First-principles data

With rev-vdW-DF2, we obtain for the cyclo[CH(SiH3)CHCHCHCH] ring on Si-terminated MoSi2(112) (tetragonal phase) a shortest interfacial C–Si bond, adsorbate C to surface Si of 2.00 Å, a d_max(Si-H) within the adsorbate of 1.50 Å, an internal Si-C bond length of the adsorbate of 1.89 Å and a longest intra-adsorbate C-C bond length of 1.56 Å. With rev-vdW-DF2, we obtain for CH3CC on Co/Si-terminated CoSi(100) a shortest interfacial C–Si bond, adsorbate C to surface Si of 1.83 Å, a shortest interfacial C–Co bond, adsorbate C to surface Co of 1.97 Å, a longest intra-adsorbate C-C bond length of 1.47 Å and an internal C-H bond length of the adsorbate of 1.10 Å. With rev-vdW-DF2, we obtain for c-[CCHCHCHCHCH] adsorbed on Mo3Si(110) with Si termination a shortest interfacial C–Si bond, adsorbate C to surface Si of 1.88 Å, a shortest interfacial C–Mo bond, adsorbate C to surface Mo of 2.48 Å and a longest intra-adsorbate C-C bond length of 1.44 Å. With rev-vdW-DF2, we obtain for CH3CHCHC on the Si-terminated C49-TiSi2(021) surface (a < c < b) a shortest interfacial C–Si bond, adsorbate C to surface Si of 1.87 Å, a shortest interfacial C–Ti bond, adsorbate C to surface Ti of 2.19 Å, a longest intra-adsorbate C-C bond length of 1.53 Å and a d_max(C-H) within the adsorbate of 1.11 Å. Calculations on chain-C6 adsorbed on Si-terminated NiSi2(111) (chain-C6: a chain of bare carbon atoms) with rev-vdW-DF2 (remark: the surface itself rearranges) yield a shortest interfacial C–Si bond, adsorbate C to surface Si of 1.83 Å, a shortest interfacial C–Ni bond, adsorbate C to surface Ni of 2.01 Å and a longest intra-adsorbate C-C bond length of 1.46 Å. Calculations on Ni(EtCp)2 adsorbed on Ni/Si-terminated NiSi(111) precovered with 2.6 Si per nm² (1.54 nm² surface supercell) with rev-vdW-DF2 yield a shortest interfacial C–Si bond, adsorbate C to surface Si of 1.93 Å, a longest intra-adsorbate C-C bond length of 1.56 Å and a d_max(Ni-C) within the adsorbate of 2.14 Å. With rev-vdW-DF2, we obtain for cyclo[CCCHCHCH] adsorbed on Si-terminated CoSi2(111) a shortest interfacial C–Si bond, adsorbate C to surface Si of 1.87 Å, a shortest interfacial C–Co bond, adsorbate C to surface Co of 2.05 Å, a longest intra-adsorbate C-C bond length of 1.50 Å and an internal C-H bond length of the adsorbate of 1.09 Å. With rev-vdW-DF2, we obtain for CH3CH adsorbed on Si-terminated tetragonal WSi2(112) (remark: the surface itself rearranges) a shortest interfacial C–Si bond, adsorbate C to surface Si of 1.91 Å, a d_max(C-H) within the adsorbate of 1.11 Å and an intramolecular C–C bond length of the adsorbed species of 1.51 Å. With rev-vdW-DF2, we obtain for CHCCHCHCC adsorbed on Si-terminated PtSi(011) (axes b < a < c) a shortest interfacial C–Si bond, adsorbate C to surface Si of 1.81 Å, a longest intra-adsorbate C-C bond length of 1.45 Å and a d_max(C-H) within the adsorbate of 1.10 Å. Calculations on chain-C6 adsorbed on Si-terminated TaSi2(10-12) (chain-C6: a chain of bare carbon atoms) with rev-vdW-DF2 yield a shortest interfacial C–Si bond, adsorbate C to surface Si of 1.84 Å, a shortest interfacial C–Ta bond, adsorbate C to surface Ta of 2.20 Å and a longest intra-adsorbate C-C bond length of 1.47 Å. Calculations on CHCHCCCHCH/IrSi(011), Si-terminated, axes b < a < c with rev-vdW-DF2 yield a shortest interfacial C–Si bond, adsorbate C to surface Si of 1.86 Å, a shortest interfacial C–Ir bond, adsorbate C to surface Ir of 2.06 Å and a longest intra-adsorbate C-C bond length of 1.49 Å. Calculations on CH3 adsorbed on Si-terminated TiSi(210) (axes b < c < a) with rev-vdW-DF2 yield a shortest interfacial C–Si bond, adsorbate C to surface Si of 2.01 Å, a shortest interfacial C–Ti bond, adsorbate C to surface Ti of 2.53 Å, a shortest interfacial H–Ti bond, adsorbate H to surface Ti of 2.14 Å and a d_max(C-H) within the adsorbate of 1.13 Å.